Simulation summary

When Ba2GdNiO6 [Fm-3m] is calculated with r²SCAN+U, the net magnetic moment μ is 0.1 μ_B/atom. When BaTm2O4 [Cmcm] is calculated with DFT (PBE) (remark: 4f moments left out), the net magnetic moment μ is 0.0 μ_B/atom. When Ni2SeBr2 [P63/mmc] is calculated with r²SCAN+rVV10, the net magnetic moment μ is 0.0 μ_B/atom. We ran r2SCAN meta-GGA on Zr2AlC MAX phase [P6_3/mmc] and found that its net magnetic moment μ is 0.0 μ_B/atom. When Y2Pd3Te3 [Imm2] is calculated with r²SCAN+rVV10, the net magnetic moment μ is 0.0 μ_B/atom. When ThFe8Al4 [I4/mmm] is calculated with r2SCAN meta-GGA, the net magnetic moment μ is 1.5 μ_B/atom. When SrZrSiO5 [C2/c] is calculated with r2SCAN meta-GGA, the net magnetic moment μ is 0.0 μ_B/atom. When Li2MgCl4 [Fd-3m] is calculated with DFT (PBE), the net magnetic moment μ is 0.0 μ_B/atom. When MnNiGa [P-62m] is calculated with r2SCAN meta-GGA, the net magnetic moment μ is 1.3 μ_B/atom. We ran r2SCAN meta-GGA on Rh3Se4 [C2/m] and found that its net magnetic moment μ is 0.0 μ_B/atom. We ran r²SCAN+U+rVV10 on Ca2VO4 [Cmce] and found that its net magnetic moment μ is 0.0 μ_B/atom. We ran r²SCAN+rVV10 on Hg2GeF6 [C2/m] and found that its net magnetic moment μ is 0.0 μ_B/atom. We ran r2SCAN meta-GGA on CsSc2Se6 [Immm] and found that its net magnetic moment μ is 0.0 μ_B/atom. We ran r2SCAN meta-GGA on LiTiVO4 [Pmc2_1] and found that its net magnetic moment μ is 0.3 μ_B/atom. We ran DFT (PBE) on TaON [C2/m] and found that its net magnetic moment μ is 0.0 μ_B/atom. When RbCu2F5 [C2/c] is calculated with r2SCAN meta-GGA, the net magnetic moment μ is 0.0 μ_B/atom. We ran r2SCAN meta-GGA on CaBe2B2O6 [P1] and found that its net magnetic moment μ is 0.0 μ_B/atom. When Ni2BO4 [Fd-3m] is calculated with r2SCAN meta-GGA, the net magnetic moment μ is 0.4 μ_B/atom. We ran r2SCAN meta-GGA on Ca3Tc4Ru2Si6 [I4/mmm] and found that its net magnetic moment μ is 0.0 μ_B/atom. We ran DFT (PBE) on Ca2LaCu [Pnma] and found that its net magnetic moment μ is 0.0 μ_B/atom. We ran r²SCAN+D4 on P4O6F6 [R3] and found that its net magnetic moment μ is 0.0 μ_B/atom. When La2NiCrO6 [P-1] is calculated with r2SCAN meta-GGA, the net magnetic moment μ is 0.4 μ_B/atom. We ran r2SCAN meta-GGA on AgTiO3 [Im-3] and found that its net magnetic moment μ is 0.0 μ_B/atom. We ran DFT-LDA on Be3Al2Si5C8 [P3m1] and found that its net magnetic moment μ is 0.0 μ_B/atom.